Computed values

Lu2Y2GaN5 in R-3m by PBE0 → bulk elastic modulus 185 GPa